Simulation summary

a shorted capacitor of wurtzite Al0.75Sc0.25N (0001) between N-ended ZrN(111) electrodes, 8 cation planes thick, ordered alloy with zigzag chains of the rarer cation, rock-salt ZrN strained to fit the film, single domain, at the interface that the polarization points toward by r²SCAN+rVV10 (remark: not checked against measurements; an electrode reconstructed; an interface reacted) => areal density of contacts from the film's Al to the electrode's N 8.4 per nm², shortest length of contacts from the film's Al to the electrode's N 1.93 Å, mean length of contacts from the film's Al to the electrode's N 1.93 Å, areal density of contacts from the film's Sc to the electrode's N 2.8 per nm², shortest length of contacts from the film's Sc to the electrode's N 2.12 Å, mean length of contacts from the film's Sc to the electrode's N 2.12 Å
shorted AlN thin-film capacitor (wurtzite structure, (0001) orientation) with WN(0001) electrodes terminated by nitrogen, 8 cation planes thick, NiAs-type WN strained to fit the film, abrupt single-domain model, at the interface that the polarization points toward by r²SCAN+rVV10 (remark: not checked against measurements; an electrode reconstructed) => areal density of contacts from the film's Al to the electrode's N 12.0 per nm², shortest length of contacts from the film's Al to the electrode's N 1.92 Å, mean length of contacts from the film's Al to the electrode's N 2.01 Å, areal density of contacts from the film's Al to the electrode's W 10.3 per nm², shortest length of contacts from the film's Al to the electrode's W 3.13 Å, mean length of contacts from the film's Al to the electrode's W 3.24 Å